DFT results

a-InGaZnO4 with interstitial O, at a site where it rests at charge 0 as a peroxide ion, with O bonded to In at 2.22 Å, and O bonded to Ga at 1.92 Å, Ga at 2.08 Å, In at 2.39 Å, Fermi level at the conduction band minimum, against ½O2 by HISS (remark: a learned potential made the glass; not checked against measurements, and a related check on crystals missed; one site in one model) -> formation energy (charge 0) 1.28 eV
single Mn atom on freestanding pristine monolayer HfSe2 in the 1T phase by HSE06+rVV10 on r2SCAN+rVV10 geometries (remark: the same calculation in r2SCAN+rVV10 missed its lab check; may not be converged) -> binding energy (at its deepest site, against the free atom, positive if bound) 1.67 eV, energy relative to the free atom (at the transition state for passing through) 0.64 eV
amorphous In-Ga-Zn oxide (In:Ga:Zn = 3:1:1), O atom (bonded to 3 In and 1 Zn; 3.09 Å from the defect) at an O vacancy holding one H (charge -1; as H on metal; the missing O was bonded to 2 In and 1 Zn; nearest metals Ga at 1.1 Å, Zn at 1.8 Å, Zn at 2.0 Å, In at 3.3 Å and Zn at 3.4 Å) by r2SCAN (remark: such values missed their lab check; a learned potential made the glass; it may ionize in a larger cell; metals trap two of the electrons, and in HSE06 such forms are almost never as stable as charge +1) -> quadrupole coupling C_Q of ¹⁷O 3.21 MHz, field-gradient asymmetry η 0.32
ZrO2 (polar orthorhombic Pca2₁) doped with Ca on 3.12% of the cation sublattice and charge-balanced by vacancies on 1.56% of O sites, (111) film biaxially strained by -1%, one Zr31CaO63 SQS, P reversal in 32 f.u., lowest path found, path unconstrained by LDA (remark: not checked against measurements) -> switching barrier 22.5 meV per formula unit
NH3* → NH2* + H* on Mo(110) precovered with 7.1 F/nm², in-plane cell area 1.12 nm² by rev-vdW-DF2 (remark: not checked against measurements) -> reaction energy (each species adsorbed separately) -0.36 eV
adsorbed NH2 on the (110) surface of tungsten, in-plane cell area 1.14 nm² by optB88-vdW//rev-vdW-DF2 -> mean formation energy per adsorbate (0.9 per nm², against NH3(g) and H2(g)) -1.36 eV, mean formation energy per adsorbate (3.5 per nm², against NH3(g) and H2(g)) -1.36 eV, mean formation energy per adsorbate (5.3 per nm², against NH3(g) and H2(g)) -1.34 eV, mean formation energy per adsorbate (7.0 per nm², against NH3(g) and H2(g)) -1.34 eV, mean formation energy per adsorbate (7.9 per nm², against NH3(g) and H2(g)) -1.22 eV, mean formation energy per adsorbate (8.8 per nm², against NH3(g) and H2(g)) -1.13 eV
the gas-phase reaction Al(SH)3 → Al(SH)2 + SH by a collision-limit estimate on ωB97M-V//PBE0-D3(BJ) (remark: not checked against measurements) -> log10 of an upper bound on the high-pressure rate constant in s⁻¹ (200 °C) -25.6, log10 of an upper bound on the high-pressure rate constant in s⁻¹ (300 °C) -18.0, log10 of an upper bound on the high-pressure rate constant in s⁻¹ (400 °C) -12.7
Au in Fm-3m, substitutional Cd solute on the Au site at a coherent (111) twin boundary, vs. its position in the bulk host by r2SCAN (VASP) (remark: not checked against measurements) -> site energy (0.0 Å from the fault's middle, in hexagonal stacking) -0.023 eV, site energy (2.4 Å from the fault's middle, in cubic stacking) -0.016 eV, site energy (4.8 Å from the fault's middle, in cubic stacking) -0.005 eV